First-principles data

| formula | symmetry | method | ΔE(VB1–VB2) [eV] |
|---|---|---|---|
| PtICl3 | C2/m | r2SCAN+rVV10 | 0.11 |
| Li2Ga2GeS6 | Fdd2 | r2SCAN | 0.00 |
| Na2TlTaO4 | I-42m | r2SCAN | 0.76 |
| CsSmSiS4 | P2_12_12_1 | r2SCAN+rVV10 | 0.00 |
| C12H24AgI3S6 | C2/m | r2SCAN+rVV10 | 0.30 |
| Cs2Cd3F8 | C2/m | r2SCAN | 0.17 |
| Ba2Sb2O5 | P2_1/c | r2SCAN | 0.00 |
| BaBiTe2F | P4/nmm | r2SCAN+rVV10 | 0.00 |
| KNaHg2Br6 | R-3 | r2SCAN+rVV10 | 0.00 |
| C22H10O4 | P-1 | r2SCAN+rVV10 | 0.03 |
| Sr4Rh2TiO9 | P321 | r2SCAN | 0.00 |
| Sr(PF6)F | P-1 | r2SCAN | 0.05 |
| C14H14F3NO2 | P-1 | r2SCAN+rVV10 | 0.13 |
| BaInIO6 | P312 | r2SCAN | 0.00 |
| TlDyCdCl6 | P-31c | r2SCAN+rVV10 | 0.33 |
| AuSc2NpO8 | C2/m | r2SCAN | 0.52 |
| I-AuBr | - | r2SCAN+rVV10 | 0.46 |
| Cu2BeSnSe4 | I-4 | r2SCAN | 0.00 |
| KTlB2Br8 | R-3 | r2SCAN+rVV10 | 0.00 |
| C14H11NO2 | P-1 | r2SCAN+rVV10 | 0.00 |
| C20H23N3O7 | P1 | r2SCAN+rVV10 | 0.52 |
| Cs2TlAs | Amm2 | r2SCAN+rVV10 | 0.43 |
| CsBe2H5 | P4132 | r2SCAN | 0.02 |
| CsTlPbBr6 | P312 | r2SCAN+rVV10 | 0.54 |